First-principles data

When Pm$_2$Pd$_6$B in No. 123 is calculated with r²SCAN, the formation energy is -0.76 eV per atom.
We ran r2SCAN+U on BaMn$_3$O$_4$ in No. 40 and found that its formation energy is -2.11 eV per atom.